ordered Sn0.5Si0.5O2 (space group R-3m), external pressure of 8 GPa
functional: r²SCAN
unit cell dimension a: 5.627 Å
cell length c: 27.52 Å
crystallographic density D_x: 2.783 g cm⁻³
average nearest-neighbor distance ⟨d_NN⟩: 1.650 Å
smallest first-neighbour distance of oxygen: 1.577 Å
longest O bond length in the first coordination shell: 1.868 Å

1T-hafnium disulphide
functional: PBE+D3(BJ)
unit cell dimension a: 3.598 Å
cell length c: 5.756 Å
crystallographic density D_x: 6.243 g cm⁻³
average nearest-neighbor distance ⟨d_NN⟩: 2.536 Å
lab value: a = 3.635, c = 5.837 Å (octahedral coordination), density = 6 g/cm³ (hexagonal)

NiO (nickel(II) oxide) (space group R-3m), +2% isotropic strain within the (0001) plane
functional: PBEsol
unit cell dimension a: 2.984 Å
cell length c: 6.909 Å
crystallographic density D_x: 6.984 g cm⁻³
average nearest-neighbor distance ⟨d_NN⟩: 2.072 Å
smallest first-neighbour distance of nickel: 2.072 Å
longest Ni bond length in the first coordination shell: 2.072 Å
lab value: unstrained NiO (NaCl type, rhombohedrally distorted, R-3m): a = 4.18 Å; unstrained NiO (trigonal, R-3m): density = 6.79 g/cm³ (296 K, X-ray density)

ordered Ge0.5Si4.5C (space group Cm)
functional: r²SCAN
unit cell dimension a: 18.70 Å
cell parameter along the b axis: 3.589 Å
cell length c: 6.286 Å
crystallographic density D_x: 2.916 g cm⁻³
average nearest-neighbor distance ⟨d_NN⟩: 2.079 Å
angle between the a and c axes of the conventional cell: 109.4 deg

GeSc2Te4 (space group I-4m2)
functional: PBEsol
unit cell dimension a: 5.832 Å
cell length c: 11.53 Å
crystallographic density D_x: 5.698 g cm⁻³
average nearest-neighbor distance ⟨d_NN⟩: 2.883 Å
smallest first-neighbour distance of scandium: 2.851 Å
longest Sc bond length in the first coordination shell: 2.916 Å

TaNbAsP (space group Cm), -2.25% biaxial strain in the (010) plane
functional: PBE
unit cell dimension a: 11.81 Å
cell parameter along the b axis: 3.499 Å
cell length c: 6.612 Å
crystallographic density D_x: 9.618 g cm⁻³
average nearest-neighbor distance ⟨d_NN⟩: 2.539 Å
smallest first-neighbour distance of arsenic: 2.592 Å

LiBiHfTiO6 (space group F-43m), external pressure of 12 GPa
functional: r²SCAN
unit cell dimension a: 7.771 Å
crystallographic density D_x: 7.620 g cm⁻³
average nearest-neighbor distance ⟨d_NN⟩: 2.074 Å
smallest first-neighbour distance of hafnium: 1.993 Å
longest Hf bond length in the first coordination shell: 1.993 Å
relative change in volume ΔV/V_0: -5.435 %

Y2ScInN4 (space group P2/m)
functional: PBEsol
unit cell dimension a: 5.744 Å
cell parameter along the b axis: 3.345 Å
cell length c: 5.818 Å
crystallographic density D_x: 6.241 g cm⁻³
average nearest-neighbor distance ⟨d_NN⟩: 2.329 Å
angle between the a and c axes of the conventional cell: 110.5 deg

VO (vanadium monoxide) (space group I4/mmm), external pressure of 2 GPa
functional: PBE
unit cell dimension a: 3.012 Å
cell length c: 4.245 Å
crystallographic density D_x: 5.773 g cm⁻³
average nearest-neighbor distance ⟨d_NN⟩: 2.123 Å
smallest first-neighbour distance of oxygen: 2.123 Å
longest O bond length in the first coordination shell: 2.130 Å
lab value: VO (rock salt, Fm-3m) at ambient pressure: density = 5.55 g/cm³ (298.15 K, highly defective lattice, about 15% below X-ray density, pyknometry)

L21 VMn2Al
functional: PBE
remark: doubtful
unit cell dimension a: 5.811 Å
crystallographic density D_x: 6.356 g cm⁻³
average nearest-neighbor distance ⟨d_NN⟩: 2.516 Å
lab value: a = 5.897 Å (L2_1 Heusler, polycrystal, 298 K, annealed, X-ray diffraction)

1T-tantalum(IV) sulfide, -0.5% [1-100] uniaxial strain
functional: PBE+D3(BJ)
unit cell dimension a: 3.316 Å
cell length c: 5.788 Å
crystallographic density D_x: 7.362 g cm⁻³
average nearest-neighbor distance ⟨d_NN⟩: 2.463 Å
smallest first-neighbour distance of tantalum: 2.463 Å
longest Ta bond length in the first coordination shell: 2.465 Å
lab value: unstrained TaS2 (1s, P-3m1): density = 7.16 g/cm³ (x-ray); unstrained TaS2 (octahedral coordination, P-3m1): a = 3.36, c = 5.9 Å

Cu2PbPAs (space group P4mm), external pressure of 2 GPa
functional: PBE
unit cell dimension a: 3.744 Å
cell length c: 7.374 Å
crystallographic density D_x: 7.071 g cm⁻³
average nearest-neighbor distance ⟨d_NN⟩: 2.516 Å
smallest first-neighbour distance of phosphorus: 2.393 Å
longest P bond length in the first coordination shell: 2.393 Å